Calculations on TiCuSi2 (space group P4/nmm) with r2SCAN+SOC yield an atomic volume of 13.6 Å³ per atom.
Calculations on MgYScNi2 (space group I-4m2) with hybrid DFT (HSE06) yield an atomic volume of 19.0 Å³ per atom.